Calculated properties

rhombohedral-stacked MoS2 bilayer in the AbA BcB configuration, stacking read from the bottom up, capitals denote anions, perpendicular displacement field D/ε0, positive from bottom to top, ions clamped, steps taken as upper minus lower vacuum with the bare field's potential drop subtracted / r2SCAN+rVV10 (remark: not checked against measurements) / potential jump in a 2 V/nm applied perpendicular field: 1991.2 mV
gas-phase protolysis Cu(hfac)(vtms) + HCl → Cu(vtms)Cl + Hhfac, Hhfac: hexafluoroacetylacetone (enol), hfac: hexafluoroacetylacetonate, vtms: vinyltrimethylsilane, SiC5H12 / transition-state theory with Eckart tunneling on ωB97M-V//ωB97X-D3(BJ) (remark: this method missed its lab check on rates) / log10 k_HPL at 100 °C (k in cm³/molecule/s): -14.7 / log10 k_HPL at 200 °C (k in cm³/molecule/s): -14.5 / log10 k_HPL at 300 °C (k in cm³/molecule/s): -14.4 / log10 k_HPL at 400 °C (k in cm³/molecule/s): -14.3
the reaction CHNH* → CH* + NH* on Ru(0001) / RPBE//rev-vdW-DF2 / barrier height from the adsorbed reactant to the transition state: 0.91 eV
bixbyite indium oxide, nitrogen-for-oxygen substitution complexed with a nitrogen-for-oxygen substitution, charge +3, spin 1/2, about C1 symmetry, nucleus: N with 1 N at 1.18 Å and 2 In at 2.40 to 2.45 Å, part of the defect and with the most spin / HSE06 / nitrogen-14 hyperfine interaction tensor eigenvalue closest to zero: -15.8 MHz / intermediate-magnitude principal value of the ¹⁴N hyperfine tensor: -16.4 MHz / largest-magnitude principal component of the nitrogen-14 hyperfine interaction: 56.4 MHz / core-polarization contribution to the ¹⁴N isotropic hyperfine coupling constant: -23.4 MHz
beta-Si3N4 [P63/m], Na on Si's site, charge -3, no free-carrier scattering, 1e20 defects/cm³, averaged over directions / HSE06 (partly with r2SCAN force constants) + T-matrix and Boltzmann transport (remark: the same calculation in r2SCAN missed its lab check on dopants that give free carriers; the defect's scattering is probably a little low; this method makes the pure crystal's conductivity far too high) / LTC at 300 K with the defect modelled solely by changes in interatomic force constants: 63.2 W/(m K)
the aqueous cleavage of the Si-Cl bond of SiCl2(OH)-Cl by OH⁻, 3 further explicit waters, etchant at 1 mol/L, associative path / r2SCAN-D4/SMD//B3LYP-D4 (remark: this method missed its lab check) / ΔG‡ at 25 °C (maximum rise in G from the reactants or any prior minimum): 69.5 kJ mol⁻¹ / log10 of the Eyring rate constant per bond (s⁻¹) at 25 °C and 1 M etchant: 0.6
gas-phase reaction GeH3(NMe2) → GeH4 + MeN=CH2 / transition-state theory on r2SCAN-D4//PBE0-D3(BJ) (remark: not checked against measurements) / log10 of the high-pressure-limit unimolecular rate constant k∞ in s⁻¹ at 200 °C: -21.0 / log10 of the high-pressure-limit unimolecular rate constant k∞ in s⁻¹ at 300 °C: -15.0 / log10 of the high-pressure-limit unimolecular rate constant k∞ in s⁻¹ at 400 °C: -10.8
a-InGaZnO4 at a low density of 5.24 g/cm³, O atom (bonded to 1 In, 1 Ga and 1 Zn; 3.53 Å from the defect) at interstitial H (charge -1; as H on metal; nearest metals Zn at 1.6 Å, Zn at 1.7 Å, In at 3.3 Å, Zn at 3.4 Å and Zn at 3.4 Å) / HSE06 on r2SCAN geometries (remark: such values missed their lab check; a learned potential made the glass; usually not the lowest form at this charge) / oxygen-17 quadrupolar coupling C_Q: 5.40 MHz
clean (110) surface of NiAl, S atom (bonded to 2 Ni and 2 Al of the surface) of reacted COS (split into CO (on Ni) and S (on Al and Ni)), θ = 1.08 nm⁻² / PBEsol ΔSCF on r2SCAN+rVV10 geometries (remark: its lab check passed, but had no case like this; other products may be lower) / S 2p3/2 core-electron binding energy (CEBE) from E_F on a scale anchored to one measured line: 161.63 eV
AlCl3 adsorbed on fluorinated anatase TiO2(001), with 4.7 terminal F per nm², molecular adsorbate, areal density 0.78 nm⁻² / r2SCAN+rVV10 (remark: not checked against measurements; the real surface's reconstruction is left out) / ΔE_ads relative to ½ Al2Cl6(g): -1.25 eV
CH3CCH* → CH2CCH* + H* on the Si-terminated (10-11) surface of hexagonal MoSi2 / r2SCAN+rVV10//rev-vdW-DF2 (remark: not checked against measurements) / reaction energy E_rxn, non-interacting separate adsorbates: -0.04 eV
gaseous VBr3 / ωB97M-V//PBE0-D3(BJ) (remark: the program warned about an electronic state) / ΔE(BS singlet − triplet): 39.7 kJ mol⁻¹
InAl7N8 [Cm], W on Al's site, an ordered alloy, on the 4b site with 4 N neighbours at a mean 1.90 Å, with the pure elements as reservoirs / r2SCAN with HSE06 band edges (remark: not checked against measurements) / defect formation energy at mid-gap: 4.57 eV / favoured charge state with the Fermi energy at the middle of the band gap: 2 e
unsupported (101) nanosheet comprising 8 cationic layers of orthorhombic Pca21-Hf0.5Zr0.5O2, polar along c, Hf and Zr ordered in alternate layers, positive face carrying 1 extra OH⁻ and negative face 1 extra H⁺ per 37 Å² / r2SCAN+rVV10 (remark: not checked against measurements) / interlayer relaxation between cation layers 7 and 8 relative to the bulk (numbered from the positive polar surface): -10.3 %
reaction Co(EtCp)2* + H* → Co(EtCp)* + EtCpH* on Al/Co-terminated CoAl(110), EtCpH: 1-ethylcyclopentadiene / rev-vdW-DF2 (remark: this method missed its lab check; DFT didn't follow the whole path) / activation energy relative to the separately adsorbed reactants: 1.34 eV
AlH adsorbed on Cu(111) / r2SCAN+rVV10//rev-vdW-DF2 (remark: the same calculation in rev-vdW-DF2 missed its lab check) / formation energy relative to Al(s) and H2(g): -0.24 eV
bare Ru(0001) vs. methylated amorphous SiO2 standing in for SiOCH, σ(Si-CH3) = 2.8 nm⁻², σ(OH) = 1.4 nm⁻², initial uptake of RuO4 after the inhibitor 1,2,4-triazole (100 Pa; a layer with a one-molecule gap in each cell wherever it stays), precursor supplied at 10 Pa / transition-state theory on rev-vdW-DF2//r2SCAN+rVV10 (no better than guessing on published processes) (remark: this method missed its lab check on sticking probabilities; first steps on ideal surfaces, not a film's selectivity; one patch of a glass that a learned potential made; the slab may have a lower form; this approach missed its lab check on selectivity; uptake on Ru(0001) may be too high; uptake on SiOCH may be too low) / lg of the substrate-to-substrate uptake rate ratio, Ru(0001) divided by SiOCH, T = 150 °C: 13.8 / lg of the substrate-to-substrate uptake rate ratio, Ru(0001) divided by SiOCH, T = 250 °C: 11.9 / lg of the substrate-to-substrate uptake rate ratio, Ru(0001) divided by SiOCH, T = 350 °C: 10.6
substitutional Ti on W sites at the (112)[1-10] symmetric tilt grain boundary of C11b-WSi2, area per solute atom of 0.82 nm² / RPBE (remark: not checked against measurements) / min E_seg vs. substitutional solute in bulk WSi2 (E_seg < 0: segregation favored): -0.74 eV
non-crystalline In–Ga–Zn oxide with [In]:[Ga]:[Zn] = 1:2:1, O atom (bonded to 1 In, 1 Ga and 2 Zn; 2.77 Å from the defect) at interstitial H (charge -1; as H on metal; nearest metals Ga at 1.7 Å, Zn at 1.7 Å, Ga at 2.5 Å, Zn at 2.7 Å and Ga at 3.0 Å) / HSE06 on r2SCAN geometries (remark: such values missed their lab check; a learned potential made the glass; usually not the lowest form at this charge; includes a lasting rearrangement of the glass) / oxygen-17 quadrupolar coupling C_Q: -2.60 MHz
the gas-phase dissociation TeCl(NH2) → Te(NH2) + Cl / ωB97M-V//ωB97X-D3(BJ) (remark: not checked against measurements) / bond dissociation energy at 0 K: 2.75 eV
an adlayer of NH on Al-terminated Al3Ti(110), 1.4 nm² cell / rev-vdW-DF2 / work function at a coverage of 0.7 per nm²: 4.13 eV / average Bader charge per adsorbate at a coverage of 0.7 nm⁻²: -1.55 e / work function at a coverage of 2.1 per nm²: 3.81 eV / average Bader charge per adsorbate at a coverage of 2.1 nm⁻²: -1.56 e / work function at a coverage of 4.3 per nm²: 3.44 eV / work function at a coverage of 12.9 per nm²: 3.16 eV
Ir(111) with one fcc-bound O atom per four top-layer Ir atoms (2×2 periodicity), N atom (in N2; bonded to N) of reacted N2O (split into N2 (on Ir) and O (on Ir)), θ = 0.98 nm⁻² / RPBE ΔSCF on r2SCAN+rVV10 geometries (remark: not checked against measurements; other products may be lower) / core-level N 1s binding-energy shift (relative to N bonded to N and O in gaseous N2O, after adding the adsorbate-free surface's work function): -7.85 eV
monoclinic hafnium oxide, cobalt-for-hafnium substitution, μ_tot(q = +2) = 3 μB, μ_tot(q = +1) = 2 μB, q = +1 in a metastable atomic configuration / DD-r2SCAN (remark: the same atoms are lower as another defect; the spin is unsure; such values missed their lab check) / emission bandwidth at 0 K for electron capture by a center of charge +2: 0.47 eV
gaseous Cr(acac)2, name: bis(acetylacetonato)chromium / ωB97M-V//ωB97X-D3(BJ) (remark: not checked against measurements) / vertical ionization energy: 7.49 eV / adiabatic IE: 6.59 eV
tetragonal (P42/nmc) HfO2 with La on 12.5% of the cation sites and compensating vacancies on 3.12% of the O sites, clamped to the polar phase's (111) plane at +2% biaxial strain, in its own lowest orientation, one quasi-random Hf28La4O62 cell / r2SCAN+rVV10 (remark: the tetragonal cell is distorted, and is tetragonal only on average) / density ρ: 9.757 g/cm^3 / effective polar phonon frequency: 261 cm^-1
H-covered Ge(001)-2×1, with its top layer of Si, band of the Si-H stretch of SiH2 bonded to two Ge (4 modes per cell) at the reacting site before the step H* + H* → H2(g) (with both atoms from the first of two neighbouring top atoms that aren't dimerised (SiH-H and SiH-H); each site atom also has an outer H), 2.6 nm² supercell / GGA-PBEsol (remark: not checked against measurements) / surface-normal component of the infrared intensity per cell: 25 km/mol
α-cristobalite SiO2(101) with 4.9 single silanols per nm², Al atom (in C3H8AlO2; bonded to 2 O, and to 2 O of the surface) of the adsorbed product of the step O-AlMe(OiPr)* + H2O → O-Al(OH)(OiPr)* + CH4 (earlier: AlMe2(OiPr) monomer binds at O-H and loses Me as CH4), coverage 0.61 per nm² / r2SCAN ΔSCF on r2SCAN+rVV10 geometries (remark: not checked against measurements; the product may have lower forms) / Al 2p3/2 core-electron binding energy shift (ΔCEBE) from Al attached to O and 2 C in gaseous (CH3)2AlOCH(CH3)2: 0.47 eV / initial-state part of the Al 2p3/2 shift (relative to Al bonded to O and 2 C in gaseous AlMe2(OiPr)): 0.82 eV / final-state (screening) part of the Al 2p3/2 shift (relative to Al bonded to O and 2 C in gaseous AlMe2(OiPr)): -0.35 eV
W2NiB2 [Immm, No. 71], crystal structure from r²SCAN, cell edges a, b, c in order of increasing length / HSE06 / average carrier speed at the Fermi level: 5.22 ×10⁵ m/s
reaction Al(C2H5)2(MeCp)* → Al(C2H5)2* + (MeCp)* on Al/Sc-terminated Al3Sc(111) / rev-vdW-DF2 / aluminum-carbon distance in the activated complex (bond being broken): 2.60 Å / magnitude of the imaginary frequency at the transition state in the rigid-slab approximation: 85 cm^-1 / net atomic Bader charges summed over the adsorbate in the transition state: -0.56 e / zero-point energy contribution to the forward activation barrier: 0.00 eV
aqueous Ga-O scission with HCl as the etching species (Ga(OH)F(H2O)-OGa(OH)2(H2O) cluster for Ga2O3), reactants plus 3 explicit H2O, preformed etchant complex conc. 1 M, incoming group attaches to the metal first / PBE0-D3(BJ)/SMD//B3LYP-D4 (remark: this method missed its lab check; the metal has fewer neighbors than in many solids, so may react far more easily than its film; the metal may hold too few waters; ωB97M-V's barriers on metals are below measured ones; forms with a further bridge, which can be much lower, were left out) / ΔG‡ at 25 °C (maximum rise in G from the reactants or any prior minimum): 43.7 kJ mol⁻¹ / log10 k (Eyring, per bond, k in s⁻¹, 25 °C, 1 M preassociated etchant): 5.1
tetragonal (P42/nmc) ZrO2 with La on 6.25% of the cation sites and Nb on 6.25% of the cation sites, stress-free, one quasi-random Zr28La2Nb2O64 cell / r2SCAN+rVV10 / density ρ: 6.123 g/cm^3 / effective polar phonon frequency: 217 cm^-1
Ti(HN(CH3)2)(N(CH3)2)2Cp(NH) adsorbed on N/Ti-terminated TiN(100) / rev-vdW-DF2 / Bader charge on the adsorbate (net): -0.95 e / work-function difference between the surface with and without the adsorbate, one adsorbate per 1.34 nm²: -0.21 eV / highest harmonic wavenumber of the adsorbate: 3424 cm^-1